Simulation summary

1. diamond-cubic germanium, F interstitial adjacent to substitutional Sn, at the measured lattice, charge -1: r2SCAN Bader charge of Ge (mean over 3 atoms 2.5 Å from the defect's centre) -0.07 e, Bader charge of Ge (mean over 3 atoms 3.1 Å from the defect's centre) 0.16 e, Bader charge of Ge (mean over 3 atoms 3.7 Å from the defect's centre) 0.05 e, Bader charge of Ge (one atom 3.8 Å from the defect's centre) -0.12 e, Bader charge of Ge (mean over 4 atoms 4.2 Å from the defect's centre) 0.00 e, Bader charge of Ge (mean over 3 atoms 5.4 Å from the defect's centre) -0.03 e